Calculated properties

1. ZrHgS2 (R-3m): r2SCAN hole conductivity effective mass (directional harmonic mean) 0.942 m0
2. Ga2IBr (#12): r²SCAN+D3(BJ) hole conductivity effective mass (directional harmonic mean) 0.191 m0, Hill shear modulus 7.88 GPa, Hill-averaged Young's modulus 20.10 GPa, ν_VRH 0.276
3. AuHgRbS2 (#67): MVS (remark: doubtful) hole conductivity effective mass (directional harmonic mean) 0.875 m0
4. Rb3CsTeSe (#24): N12 hole conductivity effective mass (directional harmonic mean) 2.290 m0, Hill shear modulus 5.22 GPa, Hill-averaged Young's modulus 13.65 GPa, highest Γ-point phonon frequency of the simulation cell 91.32 cm^-1, energy of mixing ΔE_mix (reference states: CsRb3Te2 and CsRb3Se2, both in space group P-4m2) 5.757 meV/atom, ν_VRH 0.306
5. GaNbO4 (P21212): revTPSS hole conductivity effective mass (directional harmonic mean) 1.736 m0
6. TiAu3NaTe4 (#215): PBEsol hole conductivity effective mass (directional harmonic mean) 0.282 m0
7. Al4In2Se3S3 (#8): rVV10 hole conductivity effective mass (directional harmonic mean) 0.834 m0, Hill shear modulus 14.15 GPa, Hill-averaged Young's modulus 36.22 GPa, highest Γ-point phonon frequency of the simulation cell 441.9 cm^-1, energy of mixing ΔE_mix (reference states: InAl2S3 and InAl2Se3, both in space group C2/m) -6.396 meV/atom, ν_VRH 0.280
8. Au2SiS3 (#36): PBEsol+U hole conductivity effective mass (directional harmonic mean) 0.684 m0
9. AlInZn3Se3S3 (#1): PBEsol+D3(BJ) hole conductivity effective mass (directional harmonic mean) 0.700 m0
10. Sn4TeSeS6 (#160): r²SCAN+SOC hole conductivity effective mass (directional harmonic mean) 0.674 m0, energy of mixing ΔE_mix (reference states: Sn2SeS3 and Sn2TeS3, both in space group R-3m) 4.265 meV/atom
11. Sn2SrCs2Se2S2 (#12): TASK hole conductivity effective mass (directional harmonic mean) 1.236 m0
12. Zn2GeSiAs4 (#82): r2SCAN hole conductivity effective mass (directional harmonic mean) 0.163 m0
13. Al6PAs5 (#115): PBEsol hole conductivity effective mass (directional harmonic mean) 0.250 m0, Hill shear modulus 40.42 GPa, Hill-averaged Young's modulus 102.7 GPa, stiffness matrix element C11 136.7 GPa, stiffness matrix element C12 31.11 GPa
14. GaAuS2 (#9): PBEsol hole conductivity effective mass (directional harmonic mean) 0.360 m0, Hill shear modulus 17.60 GPa, Hill-averaged Young's modulus 44.53 GPa, ν_VRH 0.265, longitudinal sound velocity v_l (polycrystalline) 2.894 km/s
15. ZnHg2Mg2S5 (#8): AM05+U (remark: doubtful) hole conductivity effective mass (directional harmonic mean) 0.442 m0
16. MgZnSiS4 (Imma): r2SCAN hole conductivity effective mass (directional harmonic mean) 0.596 m0, highest Γ-point phonon frequency of the simulation cell 467.7 cm^-1, energy of mixing ΔE_mix (reference states: Mg2SiS4 and Zn2SiS4, both in space group Fd-3m) 3.521 meV/atom
17. Rb4SeS5 (Cm): PBEsol hole conductivity effective mass (directional harmonic mean) 2.130 m0, Hill shear modulus 9.58 GPa, Hill-averaged Young's modulus 24.02 GPa, ν_VRH 0.253, longitudinal sound velocity v_l (polycrystalline) 2.975 km/s
18. Al5AsSb4 (#160): PBEsol hole conductivity effective mass (directional harmonic mean) 0.182 m0, Hill shear modulus 30.05 GPa, Hill-averaged Young's modulus 76.53 GPa, stiffness matrix element C11 101.0 GPa, stiffness matrix element C12 35.68 GPa
19. AlGaInAs3 (#25): PBEsol hole conductivity effective mass (directional harmonic mean) 0.095 m0, Hill shear modulus 35.39 GPa, Hill-averaged Young's modulus 89.92 GPa, ν_VRH 0.270, empirically predicted hardness H_V 5.344 GPa
20. SrCaAuBi (F-43m): PBEsol (remark: doubtful: the gap is so narrow that the bands may be inverted) hole conductivity effective mass (directional harmonic mean) 0.136 m0
21. YScIn2N4 (Pmm2): MS1 (remark: doubtful) hole conductivity effective mass (directional harmonic mean) 0.650 m0
22. Al5Sb2As3 (#8): WC (remark: doubtful) hole conductivity effective mass (directional harmonic mean) 0.216 m0
23. InLuC3N6 (#161): HSE06 hole conductivity effective mass (directional harmonic mean) 1.306 m0, Hill shear modulus 29.15 GPa, Hill-averaged Young's modulus 78.25 GPa, highest Γ-point phonon frequency of the simulation cell 2302 cm^-1, energy of mixing ΔE_mix (reference states: Lu2C3N6 and In2C3N6, both in space group R-3c) 7.650 meV/atom, ν_VRH 0.342
24. Mg2NaCsP2 (#99): PBEsol hole conductivity effective mass (directional harmonic mean) 0.676 m0, Hill shear modulus 13.56 GPa, Hill-averaged Young's modulus 34.18 GPa, stiffness matrix element C11 71.77 GPa, stiffness matrix element C12 3.91 GPa